DFT results

Formula, Symmetry, Case, Theory, Remark, Metastable charge-state transition level (-1/-2) referenced to the VBM [eV]
monoclinic HfO2, P21/c, In on Hf's site next to interstitial F, r2SCAN, In_Hf–F_i can rearrange into a lower defect, 1.03